When the removal of one surface atom as SiCl2(g) on Si(111) with a full top-site Cl termination (one Cl per top Si atom) after adsorbing 1.7 Cl per nm² (A = 1.15 nm² per surface cell) is calculated with r²SCAN+rVV10 (remark: not checked against measurements; a rebuilt layer, which a real surface needn't reach; an upper bound), the E_rem, lowest value among the sites found, any ligands sourced from the surface is 1.87 eV.